Computed values

B2GP-PLYP-D3(BJ)//ωB97X-D3(BJ) run on gas-phase dissociative ionization e⁻ + Hf(NMe2)4 → Hf(NMe2)3 + NMe2⁺ (rearranged) + 2 e⁻ (remark: not checked against measurements) finished: reaction threshold energy from thermochemistry at 0 K = 9.92 eV
PBE0-D3(BJ)//ωB97X-D3(BJ) run on the gas-phase dissociative ionization e⁻ + HfCl3(NMe2) → HfCl3 + NMe2⁺ (rearranged) + 2 e⁻ (remark: not checked against measurements) finished: reaction threshold energy from thermochemistry at 0 K = 9.99 eV
ωB97M-V//ωB97X-D3(BJ) run on gas-phase ion-pair formation e⁻ + W(CO)4(NMe3) → W(CO)3(NMe3)⁻ + CO⁺ + e⁻ (remark: not checked against measurements) finished: reaction threshold energy from thermochemistry at 0 K = 15.17 eV
CCSD(T)//ωB97X-D3(BJ) run on the gas-phase dissociative electron attachment e⁻ + SnMe3(SMe) → SnMe3⁻ + SMe (remark: not checked against measurements) finished: reaction threshold energy from thermochemistry at 0 K = 1.50 eV
r2SCAN-D4//ωB97X-D3(BJ) run on the gas-phase ion-pair formation e⁻ + V(NtBu)Cl3 → V(NtBu)Cl2⁺ + Cl⁻ + e⁻ (remark: not checked against measurements) finished: reaction threshold energy from thermochemistry at 0 K = 8.47 eV
r2SCAN-D4//ωB97X-D3(BJ) run on the gas-phase ion-pair formation e⁻ + HfI(NMe2) → HfI⁻ + NMe2⁺ (rearranged) + e⁻ (remark: not checked against measurements) finished: reaction threshold energy from thermochemistry at 0 K = 9.13 eV
CCSD(T)//ωB97X-D3(BJ) run on the gas-phase ion-pair formation e⁻ + Ru(CO)3(OH2) → Ru(CO)3⁻ + H2O⁺ + e⁻ (remark: not checked against measurements; some of this molecule's thresholds have a large triples correction) finished: reaction threshold energy from thermochemistry at 0 K = 11.75 eV
B2GP-PLYP-D3(BJ)//ωB97X-D3(BJ) run on gas-phase dissociative electron attachment e⁻ + ZrF4(NCMe) → ZrF3(NCMe) + F⁻, NCMe: acetonitrile (remark: not checked against measurements) finished: reaction threshold energy from thermochemistry at 0 K = 3.05 eV
PBE0-D3(BJ)//ωB97X-D3(BJ) run on the gas-phase dissociative ionization e⁻ + NiH(iPr-amd) → NiH⁺ + iPr-amd + 2 e⁻, iPr-amd: N,N'-diisopropylacetamidinato (remark: not checked against measurements) finished: reaction threshold energy from thermochemistry at 0 K = 11.51 eV
ωB97M-V//ωB97X-D3(BJ) run on gas-phase dissociative electron attachment e⁻ + TeH(hmds) → Te(hmds) + H⁻, hmds: bis(trimethylsilyl)amido (remark: not checked against measurements) finished: reaction threshold energy from thermochemistry at 0 K = 1.79 eV
PBE0-D3(BJ)//ωB97X-D3(BJ) run on gas-phase dissociative ionization e⁻ + Cr(CO)5(SMe2) → Cr(CO)4(SMe2)⁺ + CO + 2 e⁻ (remark: not checked against measurements; the double hybrid and the other functionals disagree; a ground state's spin is unsure) finished: reaction threshold energy from thermochemistry at 0 K = 8.68 eV
CCSD(T)//ωB97X-D3(BJ) run on the gas-phase dissociative electron attachment e⁻ + Co(CO)(NO)(NCMe) → Co(CO)(NCMe) + NO⁻, NCMe: acetonitrile (remark: not checked against measurements; some of this molecule's thresholds have a large triples correction; spin-contaminated) finished: reaction threshold energy from thermochemistry at 0 K = 1.62 eV